{"formula": "gas-phase dissociative electron attachment e⁻ + SnMe3Ph → SnMe3⁻ + Ph", "xc": "PBE0-D3(BJ)//ωB97X-D3(BJ)", "remark": "not checked against measurements", "thermochemical threshold energy at 0 K [eV]": 1.82}